Computed values

HSE06-D3(BJ)//r2SCAN+rVV10 with a CCSD(T) cluster correction gives the reaction O-SiI3* + H → O-SiI2* + HI (ligand's removal by a hydrogen atom; following O-H* + SiI4 → O-SiI3* + HI; the grafted Si is bonded to one O of the surface) on α-cristobalite SiO2(101) with 4.9 single silanols per nm² (1.63 nm² cell) (remark: not checked against measurements; no saddle was found) an overall barrier (largest rise from any state to a later one, desorption included) of 0.40 eV.
HSE06-D3(BJ)//r2SCAN+rVV10 predicts that the etch step *Hf + *OH + HI(g) → *Hf-I + H2O(g) (HI turning OH into H2O) on hydroxyl-terminated m-HfO2(-111) with 2.3 terminal and 2.3 bridging OH groups per nm² (1.31 nm² cell) (remark: not checked against measurements; no saddle was found; the barrier from the intact adsorbed state is unknown) has an overall barrier (largest rise from any state to a later one, desorption included) of 1.15 eV.
ωB97M-V//r2SCAN+rVV10 predicts that the reaction Si-H* + Hf(NEtMe)4 → Si-NEtMe* + HfH(NEtMe)3 (ligand's swap with surface hydrogen) on Si(100) (2×1) surface with two H per dimer, one on each dimer atom (1.18 nm² cell) (remark: not checked against measurements) has an overall barrier (largest rise from any state to a later one, desorption included) of 1.32 eV.
HSE06-D3(BJ)//r2SCAN+rVV10 with a ωB97M-V cluster correction gives the reaction H* + H* → H2(g) (recombinative desorption) at two neighbouring atoms of a step's edge (Si-H and Ge-H) on H-covered Si(001)-2×1 with unrebonded SB steps (4.73 nm² cell) (remark: r2SCAN+rVV10 missed its lab check on barriers; a spin crossing wasn't calculated; a state with two lone dangling bonds may have a lower, spin-polarized form; includes a rearrangement after desorption) an overall barrier (largest rise from any state to a later one, desorption included) of 2.49 eV.
r2SCAN+rVV10 on rescaled rev-vdW-DF2 geometries gives outward diffusion of N at the Ir(111) surface (the most weakly bound atom of an adsorbed layer of 10.3 N atoms/nm² (6 per cell), with the others left on the surface, from its most stable site up to 2.15 Å deep to that on the surface) (remark: not checked against measurements) an overall barrier (without zero-point energy) of 2.03 eV.